DFT results

When HCl-treated amorphous HfO2 (bare before treatment, 7.5 HCl/nm² adsorbed) (1.20 nm² cell) is calculated with r²SCAN+rVV10 (remark: a rebuilt layer, which a real surface needn't reach; one patch of a glass that a learned potential made), the mean Bader charge before modification of surface O bonded to 1 H of the added atoms is -1.33 e, the avg. Bader partial charge, surface O carrying 1 added H, after modification is -1.31 e, the average initial length of the O–Hf back bonds left unbroken by the modification, for surface O atoms that bond to 1 added H is 2.151 Å and the average length of the unbroken O–Hf back bonds after surface modification, for surface O atoms with 1 added H attached is 2.272 Å.
We ran r²SCAN+rVV10 on (0001)-oriented α-Al2O3 with 0.7 HCl/nm² adsorbed on a previously adsorbate-free surface (1.37 nm² cell) and found that its mean Bader charge before modification of surface O bonded to 1 H of the added atoms is -1.71 e, its avg. Bader partial charge, surface O carrying 1 added H, after modification is -1.52 e, its average initial length of the O–Al back bonds left unbroken by the modification, for surface O atoms that bond to 1 added H is 1.791 Å and its average length of the unbroken O–Al back bonds after surface modification, for surface O atoms with 1 added H attached is 1.953 Å.
When the previously adsorbate-free (110) face of rutile-structure TiO2 in which 2 fluorine atoms take the place of each of 0.9 oxygen atoms per nm² (1.15 nm² cell) is calculated with r²SCAN+rVV10 (remark: a rebuilt layer, which a real surface needn't reach; sensitive to the slab's thickness), the mean Bader charge before modification of surface Ti bonded to 1 F of the added atoms is 2.33 e, the avg. Bader partial charge, surface Ti carrying 1 added F, after modification is 2.38 e, the average initial length of the Ti–O back bonds left unbroken by the modification, for surface Ti atoms that bond to 1 added F is 1.991 Å and the average length of the unbroken Ti–O back bonds after surface modification, for surface Ti atoms with 1 added F attached is 1.959 Å.
When the (0001) face of low quartz (SiO2), initially adsorbate-free and closed by Si–O–Si linkages, with HCl adsorbed to an areal density of 0.7 nm⁻² (1.44 nm² cell) is calculated with r²SCAN+rVV10 (remark: a rebuilt layer, which a real surface needn't reach), the mean Bader charge before modification of surface Si bonded to 1 Cl of the added atoms is 3.35 e, the avg. Bader partial charge, surface Si carrying 1 added Cl, after modification is 3.30 e, the average initial length of the Si–O back bonds left unbroken by the modification, for surface Si atoms that bond to 1 added Cl is 1.607 Å and the average length of the unbroken Si–O back bonds after surface modification, for surface Si atoms with 1 added Cl attached is 1.610 Å.